Calculated properties

[r2SCAN + T-matrix and Boltzmann transport] monoclinic hafnia, Hf-site Au, charge -3, off-site Au (interstitial–vacancy-like), no free-carrier scattering, 1×10²⁰ cm⁻³, a < b < c (remark: this method missed its lab check on dopants that give free carriers; the defect's scattering is probably a little low; the host's anharmonic force constants fit less well than usual): lattice thermal conductivity at 300 K (along a) = 8.28 W/(m K), lattice thermal conductivity at 300 K (along b) = 8.93 W/(m K), lattice thermal conductivity at 300 K (perpendicular to a and b) = 7.14 W/(m K)
[HISS] α-quartz SiO2 (space group P3221), Sn on Si's site next to a vacancy of Si, net spin 0 μB at charge 0 and 1 μB at charge -1 (remark: a lower electronic state was found; the same atoms are lower as another defect; such values missed their lab check): vertical emission energy if radiative (electron capture at charge 0) = 1.85 eV, vertical photoionization energy (hole release from charge 0) = 7.13 eV